Computed values

Compound	Symmetry	System	Method	Result
InGa2P3(100) surface	#12	6.0 Å thick layer	HSE	computed minimum direct band gap 1.212 eV
Ni2AgSi	-	film, in (110) orientation,, film thickness ~8 Å, plane indexed on the ordered lattice	HSE	computed bandgap 0.00 eV